{"formula": "GaInRh2Fe2Ti2", "sg": "#115", "xc": "r2SCAN + spin-orbit coupling", "rhodium orbital moment m_orb for S ∥ c [Bohr magnetons]": 0.014, "Fe orbital moment for magnetization along the a axis [Bohr magnetons]": 0.056}
{"formula": "MgCoMn3O8", "sg": "Cm", "xc": "r2SCAN+U", "mean atomic volume [Å³ per atom]": 10.8}
{"formula": "AlIn2N3", "sg": "#36", "case": "Fe_In center, reservoirs: phases into which the host would decompose", "xc": "r2SCAN with HSE06 band edges", "defect formation energy of the +3 charge state for EF at the valence band edge [eV]": -0.24, "defect formation energy of the +2 charge state for EF at the valence band edge [eV]": -0.13, "defect formation energy of the +1 charge state for EF at the valence band edge [eV]": 0.15}
{"formula": "C36 ScFe2", "sg": "P63/mmc", "xc": "r2SCAN + spin-orbit coupling", "magnetocrystalline anisotropy coefficient [MJ/m³]": 0.18, "E_MAE [meV per magnetic atom]": 0.025, "anisotropy field Ba [T]": 0.51, "magnetic hardness parameter κ": 0.53, "theoretical limit of the magnetic energy product (BH)_max [kJ/m³]": 160}
{"formula": "γ-Si3N4", "sg": "#227", "case": "Si_i center, growth conditions most conducive to defect formation", "xc": "r2SCAN with HSE06 band edges", "defect formation energy of the +3 charge state for EF at the valence band edge [eV]": 0.89}
{"formula": "Sc2Ba2Sb2S", "sg": "#139", "xc": "r2SCAN+rVV10", "elastic tensor component C33 [GPa]": 83.5}
{"formula": "Al14Ca11O32", "sg": "#5", "case": "Si_Al center, 4c site (0.02, 0.13, 0.29), most favorable growth conditions for this defect", "xc": "r2SCAN with HSE06 band edges", "defect formation energy of the -1 charge state for EF at the valence band edge [eV]": 6.69}
{"formula": "VTaO5", "sg": "#14", "case": "Si_V center, 4e (0.15, 0.74, 0.56), under optimal growth conditions for forming this defect", "xc": "r2SCAN with HSE06 band edges", "remark": "further charges may be stable", "ΔHf (EF = E_VBM + Eg/2) [eV]": 0.97}